Simulation summary

Crystal, Space group, System, Theory, Remark, Result
CsRbCaMgSb2, Pm, 2 + 2 superlattice, r²SCAN, -, me* 0.20 m₀
Y2CuAgO4, P-3m1, (2+2) SL, r²SCAN, -, cell volume per atom 15.9 Å3/atom
Nb2SnSiAs2, P-4m2, (1+1) SL, r²SCAN, -, theoretical density 7.417 g/cm³; mean nearest-neighbour distance 2.701 Å; unit-cell edge length a 3.667 Å; c-axis lattice parameter 8.034 Å; mean Sn–neighbor distance (8 nearest neighbors) 2.710 Å; mean Si–neighbor distance (8 nearest neighbors) 2.710 Å
ZrPdPtSiGe, C222, (1+1) SL, BEEF-vdW, -, cell volume per atom 16.9 Å3/atom
Co2PtPdSi2, P-4m2, -, r²SCAN, doubtful: it includes the strain energy of another functional's geometry, E_f -0.41 eV per atom
Hg5ZnSeSTe4, P3m1, (1+1) SL, SevenNet-0 (machine-learned potential), -, E_f -0.23 eV per atom
ScAgCdP2, P3m1, -, PET-OMat-S (machine-learned potential), -, E_f -0.53 eV per atom
HfTiN, P2/m, -, SevenNet-l3i5 (machine-learned potential), -, E_f -1.23 eV per atom